First-principles data

Within LC-ωPBE-D3(BJ)/SMD//B3LYP-D4, the Si-Si oxidation step for Si in NH$_3$/H$_2$O$_2$/H2O solution (cluster model: SiH$_2$F-SiH$_3$) (multi-step oxidation pathway, 3 extra explicit waters, 1 mol L⁻¹ pre-associated etchant) (remark: this method missed its lab check) is found to have a relative Gibbs energy of the pre-reactive complex (25 °C, separated reactants as zero) of 22.3 kJ mol⁻¹, a Gibbs energy change at 25 °C on going from the separated reactants to transition state 1 (Si-O formation accompanied by 2 H transfers) of 25.9 kJ mol⁻¹, a Gibbs free energy of the intermediate (adduct) relative to the separated reactants at 25 °C of 1.3 kJ mol⁻¹, a free energy of the second transition state (Si–O bond forming, Si–Si and O–O bonds breaking, hydrogen transfer) with respect to the isolated reactants at 25 °C of 51.7 kJ mol⁻¹ and a G(product complex) − G(separated reactants) at 25 °C of -517.2 kJ mol⁻¹.